First-principles data

tetragonal WNi [P4/mmm], (110) surface plane, 11.3 Å thick
functional: GGA-PBEsol
work function φ: 4.49 eV

rhombohedral Cd2NF [R-3m], (11-20) surface plane, 3.5 Å thick
functional: LDA
work function φ: 4.65 eV

orthorhombic IrPtGe2 [Pmn21], (100) surface plane, 7.4 Å thick
functional: rev-vdW-DF2
work function φ: 4.89 eV

tetragonal ordered Sc0.5In0.5N [P4/mmm], (110) surface plane, 6.8 Å thick
functional: GGA-PBEsol
work function φ: 3.90 eV

L10 CoPt, (110) surface plane, 3.8 Å thick
functional: GGA-PBEsol
work function φ: 5.28 eV

PdTaNbS6 [Cm], sheet, 1 layer
functional: GGA-PBEsol
work function φ: 5.67 eV

BaScGa8 [C2/m], (010) surface, 6.9 Å film
functional: GGA-PBEsol
work function φ: 3.92 eV

monoclinic SbTaSe4 [Cm], free-standing 2D crystal, layer count 3
functional: r²SCAN
work function φ: 5.54 eV

FeCo2, thin film exposing the (0001) face, ~12 Å thick ({111} of the parent cubic lattice)
functional: rSCAN
work function φ: 5.06 eV

orthorhombic Ta2NbGe6 [C222], (001) surface plane, 6.7 Å thick
functional: PW91
work function φ: 4.34 eV

tetragonal TiAuCu2 [P4/mmm], (110) surface plane, 6.7 Å thick
functional: GGA-PBEsol
work function φ: 4.53 eV

hexagonal Co6MoSi6 [P6/mmm], (10-11) surface plane, 3.7 Å thick
functional: r²SCAN
work function φ: 4.83 eV

YCuCoP2 [I-4m2], (100) surface, 3.9 Å film
functional: GGA-PBE
work function φ: 4.52 eV

monoclinic WTi5C6 [C2/m], (100) surface plane, 6.4 Å thick
functional: GGA-PBE
work function φ: 4.04 eV

orthorhombic TiMoTe4 [Pmn21], free-standing 2D crystal, layer count 2
functional: rev-vdW-DF2
remark: doubtful
work function φ: 5.14 eV

rhombohedral NbSSe [R3m], free-standing 2D crystal, layer count 4
functional: PBE+D3(BJ)
remark: doubtful
work function φ: 5.64 eV